First-principles data

| Formula | Symmetry | Method | Remark | Result | observed |
|---|---|---|---|---|---|
| Hf$_4$Al$_3$ | P6/mmm | r2SCAN+rVV10, from the Fermi surface | - | average Drude plasma frequency 3.53 eV | - |
| Hf$_6$Cu$_8$Be$_{15}$ | Fm$\bar{3}$m | r2SCAN | - | maximum zone-center phonon frequency without the nonanalytic correction 602 cm^-1; lowest optical phonon frequency 89 cm^-1; RMS phonon frequency 362 cm^-1 | - |
| ScSiTe$_3$ | R$\bar{3}$ | r2SCAN+D4 | or more | effective electron mass m$_n$* in the direction of largest mass 50 m_e | - |
| TaMoTe$_2$ | P$\bar{6}$ | r2SCAN+rVV10 | - | D$_{calc}$ 7.96 g/cm^3; formation energy with respect to competing phases 118 meV/atom; E$_{coh}$ 5.06 eV per atom; electronic DOS g(E$_F$) 0.59 per eV per atom | - |
| CsWO$_3$F | Cmc2$_1$ | r2SCAN | - | atomic volume 16.8 Å3/atom | - |
| YSc2Te3 | P63/mmc | r2SCAN | - | atomic volume 26.9 Å3/atom | - |
| MoP$_2$Se$_2$ | P6$_3$/mmc | DD-r2SCANH with spin-orbit coupling | - | calculated bandgap energy 1.12 eV | - |
| RuSb | Pnma | r2SCAN | - | total magnetic moment per atom 0.00 μB/atom | - |
| Ti2O3(CNO)2 | P-1 | r2SCAN, of the electrons alone, at long wavelengths | - | double refraction 0.422; optical refractive index 2.185 | - |
| Tl$_2$I$_3$Br | C2/m | a fit to the RPA's screening (on r2SCAN's bands) | - | range-separation parameter 1.13 Å⁻¹ | - |
| Pt$_3$HgIn$_2$ | P6/mmm | r2SCAN+rVV10 | - | D$_{calc}$ 13.84 g/cm^3; formation energy with respect to competing phases 68 meV/atom; E$_{coh}$ 4.48 eV per atom; electronic DOS g(E$_F$) 0.34 per eV per atom | - |
| Rb$_2$HfBr$_6$ | I4/m | r2SCAN+rVV10 | - | ΔH$_f$ -1.86 eV per atom | - |
| PbBiO$_2$Cl | I4mm | r2SCAN | - | D$_{calc}$ 8.19 g/cm^3; formation energy with respect to competing phases 12 meV/atom | PbBiO2Cl (perite, Cmcm): density 8.16 g/cm³ |
| CuZrTaS$_5$ | Cmc2$_1$ | r2SCAN+rVV10 | - | total magnetic moment per atom 0.00 μB/atom | - |
| AsTeI | P3m1 | r2SCAN | - | electron effective mass m* 0.55 m_e | - |
| PbSnO$_3$ | R3c | r2SCAN | - | D$_{calc}$ 9.10 g/cm^3; formation energy with respect to competing phases 62 meV/atom; E$_{coh}$ 4.50 eV per atom | PbSnO3 (phase not stated): density 8.1 g/cm³ |